Computed values

Compound  Space group  Functional  Result
Y5Mg2Ni2  Cmce, #64  r2SCAN  ε″ (interband, 3 eV) 9.9; ε″ (interband, 5 eV) 4.0
Hf2RuAu3  P4mm, #99  r2SCAN  ε″ (interband, 0.5 eV) 14; ε″ (interband, 0.75 eV) 24; ε″ (interband, 1 eV) 23; ε″ (interband, 1.25 eV) 24; ε″ (interband, 1.5 eV) 16; ε″ (interband, 2 eV) 16
CaIn4  C2/m, #12  r2SCAN  ε″ (interband, 3 eV) 14; ε″ (interband, 5 eV) 3.6
YAl4  Imma, #74  r2SCAN  ε″ (interband, 0.5 eV) 83; ε″ (interband, 0.75 eV) 61; ε″ (interband, 1 eV) 51; ε″ (interband, 1.25 eV) 45; ε″ (interband, 1.5 eV) 43; ε″ (interband, 2 eV) 37
Rh3Zn  Cmmm, #65  r2SCAN  ε″ (interband, 0.5 eV) 178; ε″ (interband, 0.75 eV) 84; ε″ (interband, 1 eV) 57; ε″ (interband, 1.25 eV) 46; ε″ (interband, 1.5 eV) 33; ε″ (interband, 2 eV) 20
La2Ir3Ga5  Ibam, #72  r2SCAN  ε″ (interband, 0.5 eV) 53; ε″ (interband, 0.75 eV) 36; ε″ (interband, 1 eV) 30; ε″ (interband, 1.25 eV) 24; ε″ (interband, 1.5 eV) 22; ε″ (interband, 2 eV) 16
LaIrI  P-3m1, #164  r2SCAN+rVV10  ε″ (interband, 0.5 eV) 0.00; ε″ (interband, 0.75 eV) 2.2; ε″ (interband, 1 eV) 11; ε″ (interband, 1.25 eV) 15; ε″ (interband, 1.5 eV) 10; ε″ (interband, 2 eV) 8.4
AlSnS2  R-3m  r2SCAN  ε″ (interband, 0.5 eV) 4.7; ε″ (interband, 0.75 eV) 4.7; ε″ (interband, 1 eV) 4.2; ε″ (interband, 1.25 eV) 3.8; ε″ (interband, 1.5 eV) 7.3; ε″ (interband, 2 eV) 7.6
Ba3Zr2O6  I4/mmm, #139  r2SCAN  ε″ (interband, 0.5 eV) 6.9; ε″ (interband, 0.75 eV) 4.3; ε″ (interband, 1 eV) 4.6; ε″ (interband, 1.25 eV) 3.3; ε″ (interband, 1.5 eV) 1.8; ε″ (interband, 2 eV) 1.1
YMg2Zn  Cmcm  r2SCAN  ε″ (interband, 0.5 eV) 60; ε″ (interband, 0.75 eV) 69; ε″ (interband, 1 eV) 53; ε″ (interband, 1.25 eV) 39; ε″ (interband, 1.5 eV) 35; ε″ (interband, 2 eV) 20
Lu2FeB6  Pbam, #55  r2SCAN  ε″ (interband, 3 eV) 15; ε″ (interband, 5 eV) 8.1
Ta3Mo2  I4/mmm, #139  r2SCAN  ε″ (interband, 0.5 eV) 63; ε″ (interband, 0.75 eV) 40; ε″ (interband, 1 eV) 24; ε″ (interband, 1.25 eV) 18; ε″ (interband, 1.5 eV) 18; ε″ (interband, 2 eV) 24
PbNbS2  P6_3/mmc, #194  r2SCAN  ε″ (interband, 3 eV) 11; ε″ (interband, 5 eV) 13
Zr2Co3Si4  Cmce  r2SCAN  ε″ (interband, 0.5 eV) 55; ε″ (interband, 0.75 eV) 37; ε″ (interband, 1 eV) 34; ε″ (interband, 1.25 eV) 28; ε″ (interband, 1.5 eV) 23; ε″ (interband, 2 eV) 15
NbMnAu2  P4/mmm, #123  r2SCAN  ε″ (interband, 0.5 eV) 75; ε″ (interband, 0.75 eV) 44; ε″ (interband, 1 eV) 40; ε″ (interband, 1.25 eV) 35; ε″ (interband, 1.5 eV) 28; ε″ (interband, 2 eV) 18
Ca2InGe  Amm2, #38  r2SCAN  ε″ (interband, 3 eV) 13; ε″ (interband, 5 eV) 5.6
ScMgNiCu  F-43m  r2SCAN  ε″ (interband, 0.5 eV) 119; ε″ (interband, 0.75 eV) 26; ε″ (interband, 1 eV) 12; ε″ (interband, 1.25 eV) 7.2; ε″ (interband, 1.5 eV) 7.1; ε″ (interband, 2 eV) 8.8
Mg2Pt2Al3  C2/m, #12  r2SCAN  ε″ (interband, 3 eV) 12; ε″ (interband, 5 eV) 5.4
NdCoSi2  Cmcm, #63  r2SCAN  ε″ (interband, 3 eV) 13; ε″ (interband, 5 eV) 11
Sc2CuGa2  P4/mbm, #127  r2SCAN  ε″ (interband, 3 eV) 9.0; ε″ (interband, 5 eV) 10
Sr2IrGa3  P63/mmc  r2SCAN  ε″ (interband, 0.5 eV) 43; ε″ (interband, 0.75 eV) 29; ε″ (interband, 1 eV) 27; ε″ (interband, 1.25 eV) 23; ε″ (interband, 1.5 eV) 17; ε″ (interband, 2 eV) 17
La5Ni2Au5  C2/m, #12  r2SCAN  ε″ (interband, 0.5 eV) 84; ε″ (interband, 0.75 eV) 46; ε″ (interband, 1 eV) 36; ε″ (interband, 1.25 eV) 29; ε″ (interband, 1.5 eV) 23; ε″ (interband, 2 eV) 16
Ta3Ru4Zn  P4/mmm, #123  r2SCAN  ε″ (interband, 3 eV) 27; ε″ (interband, 5 eV) 16
SrCaPtAl  R3m, #160  r2SCAN+rVV10  ε″ (interband, 3 eV) 2.7; ε″ (interband, 5 eV) 3.7